Computed values

Compound & Space group & Method & Formation energy [eV/atom] & observed \\
\hline
orthorhombic GaPtSc & Pnma, No. 62 & r²SCAN & -1.15 & - \\
cubic NiMgSc4 & F-43m, No. 216 & r²SCAN & -0.17 & - \\
monoclinic Ti3FeRbO8 & Cm, No. 8 & r²SCAN+U & -2.87 & - \\
monoclinic CuGe2P3 & Cc, No. 9 & r²SCAN & -0.14 & - \\
tetragonal Cu8Rh & I4/mmm, No. 139 & r²SCAN & 0.01 & - \\
orthorhombic Al7Fe5Dy & Imm2, No. 44 & r²SCAN & -0.36 & - \\
Nb2B3 & Cmcm & r²SCAN & -0.82 & - \\
bixbyite Y2O3 & - & r²SCAN & -3.87 & formation enthalpy -1905.3 kJ/mol (298 K) \\
hexagonal BeCaP & P63/mmc, No. 194 & r²SCAN & -0.86 & - \\
monoclinic IrSnTe & P21/c, No. 14 & r²SCAN & -0.40 & - \\
rhombohedral Be15Cu2Nb2 & R-3m, No. 166 & r²SCAN & -0.21 & - \\
hexagonal Ca3AsP2 & P-62m, No. 189 & r²SCAN & -1.27 & - \\